Calculated properties

monoclinic Na2WO4 (space group No. 15), gap: G0W0 | G₀W₀@r2SCAN | calculated smallest direct gap from G₀W₀, neglecting the electron–hole interaction: 6.41 eV
monoclinic Mg2VN3 (space group No. 9) | DFT-r2SCAN | clamped-ion permittivity ε_∞ computed with the r2SCAN functional: 6.21
cubic Cu4Be3Al (space group No. 229) | DFT-r2SCAN | crystallographic density D_x: 6.08 g/cc | formation energy ΔE_cp relative to the most competing phases: 68 meV atom⁻¹ | cohesion energy: 3.93 eV per atom | DOS(E_F): 0.21 per eV per atom
rhombohedral LiMnAs (space group No. 166) | DFT-r2SCAN | hole effective mass in the heaviest direction: 26.88 m_e | energy separation to the next band at the valence band maximum: 0.00 eV | smallest vertical gap to the next band up among states near the conduction band edge: 0.68 eV | smallest energy separation to the next band among states near the valence band maximum: 0.00 eV
rhombohedral AsPSe3 (space group No. 160) | DFT-HSE06 | calculated electronic band gap: 0.70 eV
tetragonal LaTc2BeSi2 (space group No. 123) | a learned potential, Reuss's bound at 300 K, on a structure that the potential relaxed and DFT didn't | MLFF Reuss bound on the bulk modulus at T = 300 K: 133.7 GPa
triclinic W3O6(BO3)2 (space group No. 1) | DFT-HSE06 | calculated electronic band gap: 3.88 eV
anti-CdI2-type Ti2O | DFT-r2SCAN | plasma energy ħω_p (r2SCAN): 3.80 eV | r2SCAN resistivity of a square wire of width 8 nm at 300 K: 22.7 micro-ohm cm | phonon-limited resistivity at 77 K from the Ziman formula (r2SCAN): 1.15 micro-ohm cm | temperature coefficient of resistivity (TCR) due to electron-phonon scattering at 300 K, calculated with r2SCAN: 0.44 % per K | r2SCAN Drude scattering time τ at 300 K: 17.4 fs | resistivity anisotropy ρ_max/ρ_min (r2SCAN): 2.23